DFT results

According to HSE, diffusion of the O vacancy along the (101) twin boundary in monoclinic ZrO2 (net charge +2 e) (remark: not checked against measurements; no finite-size charge correction) has a migration activation energy E<sub>a</sub>,m parallel to [010] of 1.38 eV, a migration activation energy E<sub>a</sub>,m parallel to [-101] of 0.78 eV and a minimum migration barrier over directions, relative to the bulk value of 0.03 eV. At the r²SCAN level, F migration by the vacancy mechanism in alpha-quartz GeO2 (space group P3121) (path: the lowest for long-range travel, on O's site, paired with a vacancy of O, charge +1) (remark: not checked against measurements) shows a migration energy of 3.39 eV.